formula; case; theory; remark; activation barrier (from the adsorbed state) [eV]; transition-state energy (relative to the separated reactants) [eV]; reverse barrier [eV]; overall barrier (largest rise from any state to a later one) [eV]
SiO2 (amorphous, OH surface density 4.1/nm²); "etch step (*O)2SiF2 + H(g) → (*O)SiHF2 + *O• (H• breaking the Si-O back bond, from the Si side; once the site has reacted with 1 HF), initial bond lengths of one Si at the site: Si–F 1.57, 1.58 Å and Si–O 1.60, 1.61 Å, 1.61 Å bond cleaved, 1.45 nm² cell"; HSE06-D3(BJ)//r²SCAN+rVV10 with a ωB97M-V cluster correction; "r2SCAN+rVV10 missed its lab check on barriers; a lower path may exist; one patch of a glass that a learned potential made; one site of one small amorphous model; semilocal DFT tends to lower or remove radicals' barriers; the saddle may be that of another motion; the surface is metastable, as it has a lower form"; 2.83; 2.80; 0.92; 2.83